First-principles data

* Sc$_{3}$BiN (space group No. 166): HSEsol volume 17.5 Å³ per atom
* W6Nb3Mo3Pt4 (space group Fmm2): PET-OMAD-S (machine-learned potential) volume 15.7 Å³ per atom